| Formula | System | Theory | Remark | Result |
|---|---|---|---|---|
| N2 adspecies on the Si termination of C54 TiSi2(111) | - | rev-vdW-DF2 | this method missed its lab check | binding energy to the surface (negative if bound) -0.35 eV; formation energy with NH3(g) and H2(g) as reference states 1.33 eV |
| AlMe2Cl adsorbed on bare β-Ga2O3(010) | adsorbed as the whole molecule, 0.73 per square nanometre | RPA+rSE@PBEsol//r²SCAN+rVV10 | not checked against measurements; counts from the monomer, though the vapour can be largely dimers; the surface is metastable, as it has a lower form; at best metastable, as a reacted form is lower in r2SCAN+rVV10 | ΔE_ads (negative means binding) -2.90 eV |
| GaCl3 adsorbed on Si(100)-(2×1), with one OH and one H on each dimer, and every OH on the same side of the row | coverage 0.85 per nm², intact | rev-vdW-DF2//r²SCAN+rVV10 | not checked against measurements; counts from the monomer, though the vapour can be largely dimers | ΔE_ads (negative means binding) -1.36 eV |
| SiH2F2 adsorbate on the Si termination of hexagonal MoSi2(10-11) | - | optB88-vdW//rev-vdW-DF2 | the same calculation in rev-vdW-DF2 missed its lab check | binding energy to the surface (negative if bound) -0.31 eV; ΔEf (vs. HF(g), SiH4(g), H2(g)) -2.89 eV |
| atomic O adsorbed on 4H-SiC(0001), with one OH on each top Si atom | coverage 1.02 per nm² | RPBE-D3//r²SCAN+rVV10 | not checked against measurements; an idealized termination; at best metastable, as a reacted form is lower in r2SCAN+rVV10 | ΔE_ads (negative means binding) -0.51 eV; binding energy relative to ½ O2 (negative = more stable than ½ O2) 2.38 eV |
| tBuCOOH adsorbed on β-Si3N4(0001) with 6.0 NH2 and 6.0 NH per nm² | adsorbed as the whole molecule, 0.67 per square nanometre | r²SCAN+rVV10 | not checked against measurements | ΔE_ads (negative means binding) -0.88 eV |
| HfCl4-adsorbed hydroxylated wurtzite ZnO(0001) slab with 5.6 bridging OH/nm² | adsorbed as the whole molecule, 0.92 per square nanometre | RPA+rSE@PBEsol//r²SCAN+rVV10 | not checked against measurements; the slab has an unscreened polarization field; a bond of the surface opens | ΔE_ads (negative means binding) -3.61 eV |
| hexafluorobutadiene adsorbed on bare monoclinic ZrO2(-111) | coverage 0.75 per nm², intact | HSE06-D3//r²SCAN+rVV10 | not checked against measurements; at best metastable, as a reacted form is lower in r2SCAN+rVV10 | ΔE_ads (negative means binding) -1.71 eV |
| Si2H6 adsorbed on Si-terminated TaSi2(10-12) | - | r²SCAN+rVV10//rev-vdW-DF2 | the same calculation in rev-vdW-DF2 missed its lab check; an adsorbate has partly split | binding energy to the surface (negative if bound) -1.59 eV; formation energy with SiH4(g) and H2(g) as reference states -1.47 eV |
| MeSH adsorbed on amorphous SiO2 with 4.1 Si-CH3 per nm² | adsorbed as the whole molecule, 0.69 per square nanometre | RPBE-D3//r²SCAN+rVV10 | not checked against measurements; one small patch, and a learned potential made the glass | ΔE_ads (negative means binding) -0.45 eV |
| EtOH adsorbed on amorphous Al2O3 with 7.2 OH per nm² | adsorbed as the whole molecule, 0.90 per square nanometre | RPA@PBEsol//r²SCAN+rVV10 | not checked against measurements; one small patch, and a learned potential made the glass; the surface is metastable, as it has a lower form | ΔE_ads (negative means binding) -0.97 eV |
| ZnEt2 adsorbed on fluorinated monoclinic HfO2(-111), with 18.3 F per nm² | adsorbed as the whole molecule, 0.76 per square nanometre | HSE06-D3//r²SCAN+rVV10 | not checked against measurements; the surface is metastable, as it has a lower form; a bond of the surface opens | ΔE_ads (negative means binding) -0.73 eV |
| SiBrCl3(ads) on NbSi2(10-12) with Si termination | - | r²SCAN+rVV10//rev-vdW-DF2 | the same calculation in rev-vdW-DF2 missed its lab check | binding energy to the surface (negative if bound) -0.44 eV; ΔEf [HCl(g)/SiH4(g)/HBr(g)/H2(g) reference] -3.71 eV |
| atomic bromine adsorbed on tungsten (110) | - | rev-vdW-DF2 | this method missed its lab check | binding energy to the surface (negative if bound) -3.90 eV; formation energy with HBr(g) and H2(g) as reference states -2.22 eV |
| SiMe2(NMe2)2 adsorbed on hydroxylated rutile SnO2(110), with 4.7 terminal OH and 4.7 bridging OH per nm² | adsorbed as the whole molecule, 0.78 per square nanometre | HSE06-D3//r²SCAN+rVV10 | not checked against measurements; depends on the slab's thickness | ΔE_ads (negative means binding) -0.82 eV |
| SiCl2 on Ru(0001) precovered with 0.25 ML O in hcp sites, (2×2) cell | adsorbed as the whole molecule, 0.99 per square nanometre | rev-vdW-DF2 | not checked against measurements; a bond of the surface opens | ΔE_ads (negative means binding) -3.18 eV |
| pyridine adsorbed on bare rutile TiO2(110) | adsorbed as the whole molecule, 0.87 per square nanometre | HSE06-D3//r²SCAN+rVV10 | depends on the slab's thickness | ΔE_ads (negative means binding) -1.60 eV |
| H2O adsorbed on Ge(110), with one H on each top Ge atom | coverage 0.74 per nm², intact | rev-vdW-DF2//r²SCAN+rVV10 | not checked against measurements | ΔE_ads (negative means binding) -0.12 eV |
| SiF2I2 adsorbate on Ni-terminated δ-Ni2Si(100) (lattice axes b < a < c) | - | rev-vdW-DF2 | this method missed its lab check | binding energy to the surface (negative if bound) -1.44 eV; ΔEf [HF(g)/SiH4(g)/HI(g)/H2(g) reference] -5.20 eV |
| atomic I adsorbed on Ru/Si-terminated CsCl-type RuSi(110) precovered with 2.9 Me-amd per nm² | 1.7 nm² cell, Me-amd: N,N'-dimethylacetamidinate | rev-vdW-DF2 | this method missed its lab check on clean surfaces; the layer rearranges into a higher form than its reference, and a lower one may exist | binding energy to the surface (negative if bound) -2.59 eV |
| Al(iPr-amd)(CH3)2 adsorbed on Al-terminated θ-CuAl2(001) | iPr-amd: N,N'-diisopropylacetamidinate | r²SCAN+rVV10//rev-vdW-DF2 | the same calculation in rev-vdW-DF2 missed its lab check | binding energy to the surface (negative if bound) -1.13 eV; formation energy ΔEf with respect to solid aluminum and gaseous CH4, NH3 and H2 6.52 eV |
| Zr(NMe2)4 adsorbed on hydroxylated hexagonal La2O3(0001), with 10.0 OH per nm² | adsorbed as the whole molecule, 0.83 per square nanometre | r²SCAN+rVV10 | not checked against measurements; one of several forms of this termination; the surface is metastable, as it has a lower form | ΔE_ads (negative means binding) -2.16 eV |
| CH3CH(CH3)NCHCH3 on the mixed aluminum/nickel-terminated NiAl (110) surface | - | RPBE//rev-vdW-DF2 | the same calculation in rev-vdW-DF2 missed its lab check | binding energy to the surface (negative if bound) -0.02 eV; ΔEf (vs. CH4(g), NH3(g), H2(g)) 5.22 eV |
| (2,4-dimethylpentadienyl)(ethylcyclopentadienyl)ruthenium adsorbed on Si0.5Ge0.5(100)-(2×1), with one H on each dimer atom | coverage 0.82 per nm², intact | ωB97M-V//r²SCAN+rVV10 | not checked against measurements; one random arrangement of the alloy | ΔE_ads (negative means binding) -0.74 eV |